r2SCAN+rVV10 run on film of HfO₂(001) [Pbca] on hexagonal CdS(11-20) finished: work of separation = 0.824 J/m², shortest distance across = 2.26 Å, interface dipole = -0.0820 eV
r2SCAN+rVV10 run on film of rhombohedral PdCoO₂(01-12) on rhombohedral Ga₇Te₁₀(01-12) (remark: this method failed a lab check: work of separation) finished: work of separation = 0.864 J/m²
r2SCAN+rVV10 with HSE06 band edges run on rhombohedral GeTe(11-20) contacted by body-centered tetragonal In(101) (remark: this method failed a lab check: a barrier's change between two metals on one substrate) finished: electron barrier = 0.569 eV
r2SCAN+rVV10 run on film of rhombohedral InF₃(10-11) on tetragonal ZnP₂(001), lattice match 2 finished: work of separation = 0.951 J/m², shortest distance across = 1.94 Å, interface dipole = 2.73 eV
r2SCAN+rVV10 run on film of rock-salt LiF(100) on trigonal MgBr₂(0001) finished: work of separation = 0.194 J/m², shortest distance across = 3.25 Å, interface dipole = -0.0279 eV
r2SCAN+rVV10 run on film of fcc Au(111) on cubic RbBr(100) (remark: this method failed a lab check: work of separation) finished: work of separation = 0.415 J/m²
r2SCAN+rVV10 with HSE06 band edges run on 1L-In2Se3-oct/1L-SiH (remark: unreliable, as it has next to no gap; this method failed a lab check: barrier for holes) finished: hole barrier from the lower sheet into the upper = 1.18 eV
r2SCAN with HSE06 band edges run on ScGe on a SiGe(001) substrate finished: electron barrier = 0.515 eV, hole barrier = 0.519 eV